Within LDA, BeMg3STe3 (R3m) is found to have an E_f of -0.8 eV atom⁻¹.
vacancy-ordered double perovskite cesium hexabromostannate (Fm-3m) was studied in PET-OMat-S (machine-learned potential), where its volume per atom equals 40 A^3/atom.
Within r2SCAN, trigonal S1 Se5 Zn6 (P31m) is found to have a directionally averaged hole effective mass (harmonic mean) of 0.361 m_e, a frequency of the highest optical mode at Γ in the computed cell of 298.8 cm^-1 and an excess enthalpy over a mechanical mixture of P63mc ZnS and P63mc ZnSe of 3.306 meV per atom.
cubic Cd1 Ir1 Ni1 Pb1 (F-43m) was studied in r2SCAN, where its computed energy gap equals 0.0 eV.